Computed values

* orthorhombic Mn3C (space group Pnma, orthorhombic): r2SCAN meta-GGA volume 11 Å^3/atom
* monoclinic CoBa4S5 (space group P21/c, monoclinic): r2SCAN meta-GGA volume 30 Å^3/atom